Ga₃AuLa₃Ge₂(10-10) (P-62m), 6.3 Å thick film by N12 (remark: doubtful: it includes the strain energy of another functional's geometry) → surface energy 0.96 J/m2
Ni₇W₆(10-11) (R-3m), 4.0 Å thick film by EAM (force field) → surface energy 2.70 J/m2
Fe2CoNi3 (P-3m1), (11-20) surface, 4.9 Å film by HSE06 (remark: doubtful: it includes the strain energy of another functional's geometry) → surface energy 1.69 J/m2
PdBaP(100) (I4₁md), 8.7 Å thick film by r2SCAN+SOC (remark: doubtful: it includes the strain energy of another functional's geometry) → surface energy 0.82 J/m2
Ca2Pd2Bi (C2/c), (010) surface, 5.6 Å film by r2SCAN+SOC → surface energy 0.76 J/m2
Zr₆N₅(110) (C2/m), 13.9 Å thick film by r2SCAN → surface energy 2.33 J/m2
Sr₇Ba₂(0001) (P-3m1), 12.3 Å thick film by HSE06 (remark: doubtful: it includes the strain energy of another functional's geometry) → surface energy 0.39 J/m2
Pd₂Ge(100) (I4/mmm), 13.9 Å thick film by PBEsol → surface energy 1.29 J/m2
Sn₂Au₂LaBa(11-20) (P-3m1), 4.8 Å thick film by PBEsol → surface energy 0.88 J/m2
Ru₂Ag₃LiO₆(010) (C2/m), 8.9 Å thick film by BEEF-vdW (remark: doubtful: it includes the strain energy of another functional's geometry) → surface energy 1.05 J/m2
Be₂CaN₂(100) (I4/mcm), 8.3 Å thick film by PBEsol → surface energy 2.55 J/m2
WFeIr2 (I4/mmm), (100) surface, 3.8 Å film by PET-OMat-S (machine-learned potential) → surface energy 2.96 J/m2